DFT results

La$_2$Ni$_4$AuGe$_3$ (P$\bar{4}$m2) / r2SCAN meta-GGA / color coordinate L* 78 / a* (CIELAB colour) 1 / b* (CIELAB color) 11 / CIELAB chroma C* 11
Ti2Sn (I4/mmm) / r2SCAN meta-GGA / 3d-projected electron count per Ti site in the occupied bands 3.0 / titanium 3d band centre (filled states only, Fermi level at zero) -1.38 eV / 5s-projected electron count per Sn site in the occupied bands 1.4 / tin 5s band centre (filled states only, Fermi level at zero) -8.15 eV / 5p-projected electron count per Sn site in the occupied bands 3.1 / tin 5p band centre (filled states only, Fermi level at zero) -3.17 eV
vanadium dioxyfluoride (P1) / r2SCAN meta-GGA / conduction-band effective mass along the [011] axis 0.72 mₑ / effective mass of conduction electrons along a direction inclined 17° to the reciprocal lattice vector a* 4.1 mₑ
YScAl$_2$ (P4/mmm) / r2SCAN meta-GGA / avg. Bader charge (Y) 1.31 e / avg. Bader charge (Sc) 1.30 e / avg. Bader charge (Al) -1.30 e